First-principles data

We ran r2SCAN+rVV10 on the reaction NH2(surface) + 1/2 Cl2(g) → Cl(surface) + 1/2 N2(g) + H2(g) on AlN(10-10), with one NH2 on each top Al and one H on each top N, after replacing 1.1 NH2 per nm² by Cl (0.93 nm² supercell) (remark: not checked against measurements) and found that its mean energy change of the reaction on going from zero to this coverage is -1.01 eV.
We ran RPBE//r2SCAN+rVV10 on the reaction OH(surface) + 1/2 F2(g) → F(surface) + 1/2 O2(g) + 1/2 H2(g) on Si0.5Ge0.5(100), with OH on each dimer's Si and H on its Ge, on alternate sides of the row, after replacing 3.3 OH per nm² by F (1.23 nm² supercell) (remark: r2SCAN+rVV10 missed its lab check on metals; one random arrangement of the alloy) and found that its mean energy change of the reaction on going from zero to this coverage is -0.78 eV.
When the reaction O(surface) + 2 HBr(g) → 2 Br(surface) + H2O(g) on anatase-phase TiO2(101) slab, bare at the start, after O → 2 Br replacement at 3.4 O sites per nm² (1.16 nm² supercell) is calculated with HSE06//r2SCAN+rVV10 (remark: not checked against measurements), the mean energy change of the reaction on going from zero to this coverage is -0.50 eV and the average reaction energy from 2.6 per nm² to this coverage is 0.10 eV.
When the reaction NH2(surface) + HF(g) → F(surface) + NH3(g) on F-exchanged β-Si3N4(0001) (initially 6.0 NH2 and 6.0 NH per nm², 0.7 NH2 per nm² replaced by F) (1.50 nm² supercell) is calculated with RPBE//r2SCAN+rVV10 (remark: not checked against measurements), the mean energy change of the reaction on going from zero to this coverage is -1.14 eV.
When the reaction S(g) → S(surface) on S-adsorbed Mo(110) (θ = 1.2 S/nm², initially adsorbate-free surface) (0.84 nm² supercell) is calculated with RPBE//r2SCAN+rVV10 (remark: r2SCAN+rVV10 missed its lab check), the mean energy change of the reaction on going from zero to this coverage is -5.62 eV.
We ran RPBE//r2SCAN+rVV10 on the reaction 1/2 S2(g) → S(surface) on S/RuAl(110) with 1.0 S atoms nm⁻² adsorbed on the originally clean surface (1.00 nm² supercell) (remark: r2SCAN+rVV10 missed its lab check; r2SCAN+rVV10's magnetism here may be an artefact) and found that its mean energy change of the reaction on going from zero to this coverage is -2.40 eV.
When the reaction HCl(g) → HCl(surface, split or whole) on 4H-SiC(0001), with one H on each top Si atom, after adsorbing 6.1 HCl per nm² (0.98 nm² supercell) is calculated with RPBE//r2SCAN+rVV10 (remark: r2SCAN+rVV10 missed its lab check on metals; a rebuilt layer, which a real surface needn't reach; on the hexagonally stacked one of this polytype's two terraces), the mean energy change of the reaction on going from zero to this coverage is -0.21 eV and the average reaction energy from 4.1 per nm² to this coverage is -0.28 eV.
We ran rev-vdW-DF2//r2SCAN+rVV10 on the reaction 1/2 O2(g) → O(surface) on initially bare Al(100), after adsorbing 18.9 O per nm² (1.27 nm² cell) (remark: r2SCAN+rVV10 missed its lab check; a rebuilt layer, which a real surface needn't reach) and found that its mean energy change of the reaction on going from zero to this coverage is -4.97 eV and its average reaction energy from 12.6 per nm² to this coverage is -5.10 eV.
When the reaction O(surface) + 2 HBr(g) → 2 Br(surface) + H2O(g) on initially bare monoclinic ZrO2(-111), after replacing 3.0 O per nm² by 2 Br each (1.33 nm² cell) is calculated with r2SCAN+rVV10 (remark: not checked against measurements), the mean energy change of the reaction on going from zero to this coverage is -1.92 eV and the average reaction energy from 1.5 per nm² to this coverage is -1.43 eV.
We ran (RPA+rSE)@PBEsol//r2SCAN+rVV10 on the reaction HF(g) → HF(surface, split or whole) on initially bare GaAs(110), after adsorbing 6.7 HF per nm² (1.35 nm² cell) (remark: r2SCAN+rVV10 missed its lab check on metals) and found that its mean energy change of the reaction on going from zero to this coverage is -0.98 eV.
We ran rev-vdW-DF2//r2SCAN+rVV10 on the reaction HCl(g) → HCl(surface, split or whole) on (111) surface of cubic bixbyite In2O3, initially clean, following adsorption of 1.7 HCl nm⁻² (1.78 nm² supercell) (remark: not checked against measurements) and found that its mean energy change of the reaction on going from zero to this coverage is -2.31 eV and its average reaction energy from 0.6 per nm² to this coverage is -2.25 eV.
We ran RPBE//r2SCAN+rVV10 on the reaction O(surface) + 2 HF(g) → 2 F(surface) + H2O(g) on initially bare wurtzite ZnO(10-10) with 6.0 O per 100 Å² each replaced by 2 F (1.34 nm² supercell) (remark: not checked against measurements) and found that its mean energy change of the reaction on going from zero to this coverage is -1.49 eV and its average reaction energy from 4.5 per nm² to this coverage is -2.27 eV.
We ran r2SCAN+rVV10 on the reaction 1/2 Br2(g) → Br(surface) on initially bare NiSi(010), in the setting Pnma, whose b is the shortest axis, after adsorbing 3.5 Br per nm² (1.13 nm² cell) (remark: not checked against measurements; a rebuilt layer, which a real surface needn't reach; the starting surface has a lower form) and found that its mean energy change of the reaction on going from zero to this coverage is -2.10 eV and its average reaction energy from 0.9 per nm² to this coverage is -2.05 eV.
When the reaction OH(surface) + 1/2 F2(g) → F(surface) + 1/2 O2(g) + 1/2 H2(g) on rearranged hydroxylated hexagonal La2O3(0001) surface with OH groups, after substitution of F for 7.5 OH per nm² (1.20 nm² supercell) is calculated with HSE06//r2SCAN+rVV10 (remark: not checked against measurements), the mean energy change of the reaction on going from zero to this coverage is -1.13 eV.
We ran rev-vdW-DF2//r2SCAN+rVV10 on the reaction OH(surface) + HF(g) → F(surface) + H2O(g) on hydroxylated α-Al2O3(0001) with 15.3 bridging OH/nm², after substitution of 5.1 OH/nm² by F (1.37 nm² supercell) (remark: not checked against measurements) and found that its mean energy change of the reaction on going from zero to this coverage is -0.66 eV and its average reaction energy from 0.7 per nm² to this coverage is -0.65 eV.
When the reaction H2S(g) → S(surface) + H2(g) on S-adsorbed Ni(111) (θ = 19.2 S/nm², initially adsorbate-free surface) (0.62 nm² supercell) is calculated with rev-vdW-DF2//r2SCAN+rVV10 (remark: r2SCAN+rVV10 missed its lab check; a rebuilt layer, which a real surface needn't reach; its electronic state is in doubt), the mean energy change of the reaction on going from zero to this coverage is -1.11 eV.
We ran RPBE//r2SCAN+rVV10 on the reaction N(surface) + 3/2 F2(g) → 3 F(surface) + 1/2 N2(g) on initially clean (100) surface of TiN after 8.4 N per nm² have each been replaced by 3 F (0.71 nm² supercell) (remark: not checked against measurements; a rebuilt layer, which a real surface needn't reach) and found that its mean energy change of the reaction on going from zero to this coverage is -9.81 eV.
When the reaction O(surface) + H2S(g) → S(surface) + H2O(g) on S-substituted amorphous InGaZnO4 (6.0 O/nm² replaced, initially bare surface) (1.16 nm² supercell) is calculated with RPBE//r2SCAN+rVV10 (remark: not checked against measurements; a rebuilt layer, which a real surface needn't reach; one patch of a glass that a learned potential made), the mean energy change of the reaction on going from zero to this coverage is -0.98 eV and the average reaction energy from 3.4 per nm² to this coverage is -0.80 eV.
We ran rev-vdW-DF2//r2SCAN+rVV10 on the reaction 1/2 H2(g) → H(surface) on H-adsorbed Cu(100) (θ = 15.8 H/nm², initially adsorbate-free surface) (1.01 nm² supercell) (remark: r2SCAN+rVV10 missed its lab check; a rebuilt layer, which a real surface needn't reach) and found that its mean energy change of the reaction on going from zero to this coverage is -0.05 eV and its average reaction energy from 11.8 per nm² to this coverage is 0.16 eV.
When the reaction 1/2 Br2(g) → Br(surface) on Br-adsorbed Ag(100) (θ = 3.0 Br/nm², initially adsorbate-free surface) (1.33 nm² supercell) is calculated with rev-vdW-DF2//r2SCAN+rVV10 (remark: r2SCAN+rVV10 missed its lab check), the mean energy change of the reaction on going from zero to this coverage is -1.75 eV and the average reaction energy from 0.8 per nm² to this coverage is -1.75 eV.
When the reaction Cl(g) → Cl(surface) on initially bare cubic TaN(100), after adsorbing 7.8 Cl per nm² (0.77 nm² cell) is calculated with rev-vdW-DF2//r2SCAN+rVV10 (remark: not checked against measurements; r2SCAN+rVV10's magnetism here may be an artefact; the starting surface has a lower form), the mean energy change of the reaction on going from zero to this coverage is -3.95 eV.
When the reaction HF(g) → HF(surface, split or whole) on rearranged form of amorphous SiO2 with F, after adsorbing 5.5 HF per nm² (1.45 nm² cell) is calculated with (RPA+rSE)@PBEsol//r2SCAN+rVV10 (remark: not checked against measurements; a rebuilt layer, which a real surface needn't reach; one patch of a glass that a learned potential made), the mean energy change of the reaction on going from zero to this coverage is -0.74 eV.
We ran rev-vdW-DF2//r2SCAN+rVV10 on the reaction H(g) → H(surface) on initially unpassivated, dimerized diamond (100) in the symmetric (2×1) structure, after adsorbing 19.8 hydrogen atoms per nm² (1.01 nm² supercell) (remark: r2SCAN+rVV10 missed its lab check on metals; a rebuilt layer, which a real surface needn't reach; r2SCAN+rVV10's magnetism here may be an artefact) and found that its mean energy change of the reaction on going from zero to this coverage is -3.89 eV.
We ran r2SCAN+rVV10 on the reaction HBr(g) → HBr(surface, split or whole) on otherwise bare amorphous HfO2 slab carrying 0.8 adsorbed HBr per nm² (1.20 nm² supercell) (remark: not checked against measurements; one patch of a glass that a learned potential made) and found that its mean energy change of the reaction on going from zero to this coverage is -2.78 eV.